Calculated properties

When Ga2MgSeSTe2 in P1 is calculated with LDA (remark: doubtful: it includes the strain energy of another functional's geometry), the ΔEf is -0.63 eV/atom.
When InCd2SbO6 in R3 is calculated with GGA-PBEsol, the ΔEf is -1.39 eV/atom.